crystal  space group  method  ΔEf [eV atom⁻¹]
monoclinic CsBa2Br5  No. 14  HSEsol  -2.4
CuFeInO4  Cm  r²SCAN+U  -1.5
monoclinic Rb4Na15LiO10  No. 5  r2SCAN  -1.3
LiSrWF8  I-4  r²SCAN+U  -3.3